RPBE at r²SCAN's lattice predicts that the sulfur–beryllium complex (S_{N}–Be_{Ga}) in gallium(III) nitride (charge 0, Cs symmetry, local vibrational mode: the highest of 5, in a phonon gap) (remark: its lab check passed, but had no case like this) has a harmonic frequency of 458 cm⁻¹.
r²SCAN-D4//ωB97X-D3(BJ) predicts that the gas-phase ion-pair formation e⁻ + TaO(OH)(OtBu)2 → TaO(OtBu)2⁺ + OH⁻ + e⁻ (remark: not checked against measurements) has a thermochemical threshold at 0 K of 10.64 eV.
r2SCAN predicts that an In atom (bonded to 6 O; 3.43 Å from the defect) at interstitial H (charge -1; as a hydroxyl; nearest metals Ga at 2.4 Å, Ga at 2.6 Å, Ga at 2.6 Å, In at 2.7 Å and In at 3.4 Å) in amorphous In-Ga oxide (In:Ga = 1:1) (remark: not checked against measurements; a learned potential made the glass; metals trap two of the electrons, and in HSE06 such forms are almost never as stable as charge +1; without the cell's charged background, about 0.2 eV higher per unit of positive charge; with the core hole its sign may differ) has an initial-state indium 1s core-electron binding energy minus its mean value in the film without defects of 0.33 eV and an In 1s binding energy shift in the initial-state approximation, relative to the same atom without the defect of 0.12 eV.
PBEsol gives Pd4 cluster on freestanding monolayer MoS2 with one in 16 top S atoms missing (unreacted with the surface) (remark: the same calculation in r2SCAN+rVV10 missed its lab check; the flat form isn't level) an energy change on going from the flat-lying to the heaped or upright form of 0.54 eV.
rev-vdW-DF2 gives O2 adsorbed on Rh(111) precovered with 9.9 CO per nm² (1.01 nm² cell) a net Bader charge of the adsorbate of -0.64 e, an adsorption-induced work function change of -0.04 eV and a highest harmonic wavenumber of the adsorbate of 763 cm⁻¹.
rev-vdW-DF2 gives an ordered monolayer of the thiol C18H38S (R-SH → RS* + ½ H2, R = octadecyl) on bare (110) surface of RuAl (packing density 3.19 molecules/nm², 2 per supercell) (remark: this kind of calculation missed its lab check; r2SCAN+rVV10's magnetism here may be an artefact; such changes were mostly too negative) a WF shift vs. uncoated substrate of -1.04 eV.
ωB97M-V/SMD//B3LYP-D4 gives the aqueous cleavage of the Si-C bond of Si(OH)3-CH2Si(OH)3 (a cluster model of SiC or SiCO) by HF2⁻ (3 further explicit waters, etchant at 1 mol/L, associative path) (remark: this method missed its lab check) an electronic energy of the reactant complex relative to the isolated reactants of -71.6 kJ/mol, an E_el(TS1, Si-F formation) − E_el(separated reactants) of -28.1 kJ/mol, an adduct-intermediate electronic energy measured from the reactants at infinite separation of -47.8 kJ/mol, a ΔE(TS2, Si–C cleavage + H transfer) vs. separated reactants of 58.2 kJ/mol and an E_el(product complex) − E_el(separated reactants) of -176.3 kJ/mol.
B3LYP-D4/C-PCM predicts that the fourth transition state in the aqueous cleavage of the Si-Ge bond of SiH3-GeH3 (a cluster model of SiGe) by F⁻ with NH4⁺ (3 further explicit waters, etchant at 1 mol/L, its parts already together, associative path; at this point: H transfer) has an internuclear distance of the scissile Si–Ge bond to the leaving group of 4.321 Å and an unsigned wavenumber of the imaginary mode of 1102 cm⁻¹.
r²SCAN+rVV10 predicts that polar Pca2₁ ZrO2 containing Nd on 6.25% of cation sites together with compensating O-site vacancies on 1.56% of O sites (film orientation (001), 0% biaxial strain, Zr30Nd2O63 simulation cell, one quasi-random structure) has an average Bader charge per Nd atom of 2.20 e, an average Bader charge per Zr atom of 2.68 e and an average Bader charge per O atom of -1.35 e.
transition-state theory with Eckart tunneling on ωB97M-V//ωB97X-D3(BJ) predicts that the gas-phase reaction of MoO2I2 with HN(CH3)2 giving MoO2(N(CH3)2)I and HI (remark: this method missed its lab check on rates) has a log10 k_HPL at 100 °C (k in cm³/molecule/s) of -19.2, a log10 k_HPL at 200 °C (k in cm³/molecule/s) of -18.2, a log10 k_HPL at 300 °C (k in cm³/molecule/s) of -17.5 and a log10 k_HPL at 400 °C (k in cm³/molecule/s) of -17.0.
r²SCAN+rVV10 predicts that an S atom (in CH3O3S; bonded to 3 O and C; accepting an H bond from O) of the adsorbed product of the step OH* + MeSO3H → O3SMe* + H2O on hydroxylated rutile SnO2(110), with 4.7 terminal OH and 4.7 bridging OH per nm² (coverage 0.78 per nm²) (remark: the product may have lower forms) has a minimum bond distance r_min(S–O) of 1.44 Å, a longest S–O bond of 1.50 Å, an interatomic distance between bonded S and C atoms of 1.76 Å, a length of the hydrogen bond accepted from oxygen, measured between H and the acceptor of 2.67 Å and a vertical distance above the highest heavy atom of the adsorbate-free surface of 1.4 Å.
binary-encounter-Bethe (BEB) theory on G0W0 levels//ωB97X-D3(BJ) predicts that gaseous MoH(CO)2 (name: dicarbonylhydridomolybdenum) (remark: not checked against measurements) has a ⟨σ_ion v⟩ for Maxwellian electrons at kT_e = 2 eV of 9.1e-16 m³/s, a ⟨σ_ion v⟩ for Maxwellian electrons at kT_e = 3 eV of 5.2e-15 m³/s, a ⟨σ_ion v⟩ for Maxwellian electrons at kT_e = 5 eV of 2.5e-14 m³/s and a ⟨σ_ion v⟩ for Maxwellian electrons at kT_e = 10 eV of 1.1e-13 m³/s.